Computed values

1. KTlIrF₆ in P3̄1c: r²SCAN n-type DOS effective mass 20 m_0, effective density of states in the conduction band at room temperature 2.2e+21 cm⁻³, ΔE to next CB (same spin) 2.41 eV, m_h 12 m_0, hole DOS effective mass 11 m_0, N_v at room temperature 9e+20 cm⁻³
2. C₆H₉ClN₄O₅ in P1̄: r2SCAN+rVV10 n-type DOS effective mass 4.5 m_0, effective density of states in the conduction band at room temperature 2.4e+20 cm⁻³, energy offset of the second conduction band from the first 0.02 eV, m_h 3.0 m_0, hole DOS effective mass 4.4 m_0, N_v at room temperature 2.3e+20 cm⁻³
3. Hf₂ON₂ in P2₁/m: r²SCAN n-type DOS effective mass 1.1 m_0, effective density of states in the conduction band at room temperature 3.1e+19 cm⁻³, energy offset of the second conduction band from the first 0.44 eV, m_h 0.43 m_0, hole DOS effective mass 1.4 m_0, N_v at room temperature 4e+19 cm⁻³
4. TbCl₂F in C2/c: r²SCAN n-type DOS effective mass 3.5 m_0, effective density of states in the conduction band at room temperature 1.7e+20 cm⁻³, energy offset of the second conduction band from the first 0.06 eV, m_h 2.1 m_0, hole DOS effective mass 6.0 m_0, N_v at room temperature 3.7e+20 cm⁻³
5. γ-barium metaphosphate: r²SCAN n-type DOS effective mass 0.50 m_0, effective density of states in the conduction band at room temperature 9e+18 cm⁻³, energy offset of the second conduction band from the first 1.13 eV, m_h 12 m_0, hole DOS effective mass 11 m_0, N_v at room temperature 8.7e+20 cm⁻³
6. Li₃Co(CO₃)(PO₄) in P2₁/m: r2SCAN+U n-type DOS effective mass 30 m_0, effective density of states in the conduction band at room temperature 4e+21 cm⁻³, ΔE to next CB (same spin) 0.00 eV, hole DOS effective mass 15 m_0, N_v at room temperature 1.4e+21 cm⁻³, spacing between the uppermost valence band and the next one of like spin 0.02 eV
7. C₁₅H₁₀O₂ in P1̄: r2SCAN+rVV10 n-type DOS effective mass 9.1 m_0, effective density of states in the conduction band at room temperature 6.9e+20 cm⁻³, energy offset of the second conduction band from the first 0.04 eV, m_h 17 m_0, hole DOS effective mass 13 m_0, N_v at room temperature 1.2e+21 cm⁻³
8. Cs₂RbVCl₆ in Fm3̄m: r2SCAN+U+rVV10 n-type DOS effective mass 6.0 m_0, effective density of states in the conduction band at room temperature 3.7e+20 cm⁻³, ΔE to next CB (same spin) 1.44 eV, energy offset to the CBM of the other spin channel 1.15 eV, m_h 13 m_0, hole DOS effective mass 9.0 m_0
9. K₂CaCoF₆ in P2/m: r2SCAN+U n-type DOS effective mass 28 m_0, effective density of states in the conduction band at room temperature 3.8e+21 cm⁻³, ΔE to next CB (same spin) 0.65 eV, hole DOS effective mass 24 m_0, N_v at room temperature 2.9e+21 cm⁻³, spacing between the uppermost valence band and the next one of like spin 0.05 eV
10. C12H8CdN4O2 in P21/c: r2SCAN+rVV10 n-type DOS effective mass 7.5 m_0, effective density of states in the conduction band at room temperature 5.2e+20 cm⁻³, energy offset of the second conduction band from the first 0.00 eV, m_h 4.4 m_0, hole DOS effective mass 4.9 m_0, N_v at room temperature 2.7e+20 cm⁻³
11. Rb₃MnF₅ in I4/mcm: r2SCAN+U n-type DOS effective mass 0.56 m_0, effective density of states in the conduction band at room temperature 1e+19 cm⁻³, ΔE to next CB (same spin) 1.51 eV, hole DOS effective mass 43 m_0, N_v at room temperature 7.1e+21 cm⁻³, spacing between the uppermost valence band and the next one of like spin 0.00 eV
12. NaNpF₅ in C2/c: r²SCAN n-type DOS effective mass 17 m_0, effective density of states in the conduction band at room temperature 1.7e+21 cm⁻³, ΔE to next CB (same spin) 0.00 eV, energy offset to the CBM of the other spin channel 0.30 eV, hole DOS effective mass 28 m_0, N_v at room temperature 3.6e+21 cm⁻³